HfSe$_4$Zr (#166), +1% biaxial (0001) strain at constant perpendicular cell length by DFT (PBEsol) → N(E$_F$) 0.304 states/eV per atom, strain-induced change in total energy 3.334 meV per atom, mean in-plane stress σ$_∥$ (positive = tensile) 2.516 GPa
AgAu$_7$ (#47), ε = +1.5% along [001], all other strain components zero by PBE+D3(BJ)+SOC → N(E$_F$) 0.326 states/eV per atom
GeTi (#194) by DFT-LDA → N(E$_F$) 0.240 states/eV per atom, average band velocity magnitude at E$_F$ 3.385 10⁵ m/s
rock-salt NZr, ε = +3% along [001], all other strain components zero by DFT (PBEsol) → N(E$_F$) 0.342 states/eV per atom, average band velocity magnitude at E$_F$ 9.904 10⁵ m/s, strain-induced change in total energy 16.75 meV per atom, axial stress under uniaxial loading (tensile positive) 14.66 GPa
Cr$_2$V (#164) by RPBE → N(E$_F$) 1.045 states/eV per atom, average band velocity magnitude at E$_F$ 3.652 10⁵ m/s
Fe (Fm-3m) by DFT (PBEsol) → N(E$_F$) 1.664 states/eV per atom, average band velocity magnitude at E$_F$ 3.717 10⁵ m/s, electron spin polarization in an energy window around E$_F$ -11.01 %, isotropic shear modulus μ (Hill approximation) 188.6 GPa, E$_{Hill}$ 467.1 GPa, c$_{11}$ 451.8 GPa; vs expt.: Fe (Im-3m): Young's modulus = 210 GPa (99% Fe); Fe (α, Im-3m): shear modulus = 80 GPa (298 K)
LiMoTa$_2$ (#225), constrained to the Ta$_2$MoZn lattice by WC → N(E$_F$) 0.829 states/eV per atom
AlCo$_2$Cu$_2$In (#187) by DFT (PBE) → N(E$_F$) 0.527 states/eV per atom, electron spin polarization in an energy window around E$_F$ -19.79 %, largest on-site spin moment 1.068 Bohr magnetons
Hf3NiSi4 (Pm), at 7.5 GPa by DFT (PBE) → N(E$_F$) 0.460 states/eV per atom
CoPd$_2$Si$_6$ (#71), constrained to the CoNi$_2$Si$_6$ lattice by DFT (PBEsol) → N(E$_F$) 0.121 states/eV per atom
Al$_2$PdRu (#123), constrained to the RuNiAl$_2$ lattice by DFT (PBE) → N(E$_F$) 0.193 states/eV per atom, average band velocity magnitude at E$_F$ 8.207 10⁵ m/s
GeSiV (#107) by DFT (PBE) → N(E$_F$) 0.430 states/eV per atom, average band velocity magnitude at E$_F$ 4.913 10⁵ m/s
AlGaGe$_2$Mn$_2$ (#99), -2.4% equibiaxial strain in (110) by DFT-LDA → N(E$_F$) 0.812 states/eV per atom, electron spin polarization in an energy window around E$_F$ -68.65 %, largest on-site spin moment 1.458 Bohr magnetons
NiTi (#129), +2% equibiaxial strain in (001) by DFT (PBEsol) → N(E$_F$) 1.296 states/eV per atom, average band velocity magnitude at E$_F$ 2.049 10⁵ m/s, strain-induced change in total energy 7.356 meV per atom, mean in-plane stress σ$_∥$ (positive = tensile) 4.335 GPa
ScAg4 (I4/m), on the lattice of ScCd4 by DFT (PBEsol) → N(E$_F$) 0.501 states/eV per atom
CdTe (#194) by DFT (PBE) → N(E$_F$) 0.240 states/eV per atom, average band velocity magnitude at E$_F$ 4.112 10⁵ m/s, isotropic shear modulus μ (Hill approximation) 7.47 GPa, E$_{Hill}$ 21.25 GPa, energy relative to wurtzite 199.1 meV per atom, Poisson's ratio (Hill) 0.423; vs expt.: CdTe (F-43m): shear modulus = 14.2 GPa, Poisson's ratio = 0.4; CdTe (phase not stated): Young's modulus = 35.9 GPa (polycrystal, 77 K, hot-pressed Irtran)
SnGe (F-43m) by PBEsol+D3(BJ) → N(E$_F$) 0.015 states/eV per atom
CoPtPdZn (Pmm2), -1% biaxial strain in the (100) plane by DFT (PBE) → N(E$_F$) 0.885 states/eV per atom, average band velocity magnitude at E$_F$ 2.714 10⁵ m/s, electron spin polarization in an energy window around E$_F$ -70.98 %, largest on-site spin moment 1.970 Bohr magnetons, strain-induced change in total energy 2.674 meV per atom, mean in-plane stress σ$_∥$ (positive = tensile) -3.045 GPa
AuC$_2$GaMn$_6$ (#123), +1% equibiaxial strain in (100) by optB88-vdW → N(E$_F$) 0.675 states/eV per atom, electron spin polarization in an energy window around E$_F$ -44.49 %, largest on-site spin moment 3.013 Bohr magnetons
Mg3Al4 (C2/m) by DFT-LDA → N(E$_F$) 0.387 states/eV per atom
Ta2MoHg (Fm-3m) by DFT-LDA (remark: doubtful) → N(E$_F$) 0.284 states/eV per atom, average band velocity magnitude at E$_F$ 2.456 10⁵ m/s
Ni2Ag3Cu2Ga (Pmmm), -3% biaxial strain in the (001) plane, other dimensions held by vdW-DF-cx → N(E$_F$) 0.278 states/eV per atom
Se (#12), under an applied pressure of 1.5 GPa by PBE+D3(BJ) (remark: doubtful: the k-mesh, or the interpolation on it, may be too coarse) → N(E$_F$) 0.091 states/eV per atom
face-centered cubic Al by DFT (PBEsol) → N(E$_F$) 0.410 states/eV per atom, average band velocity magnitude at E$_F$ 14.32 10⁵ m/s